| compound | symmetry | system | method | E_vac − E_CBM [eV] |
|---|---|---|---|---|
| Ca2SrF6(100) surface | I4/mmm | thickness t = 5.9 Å | HSE06@PBE | 0.91 |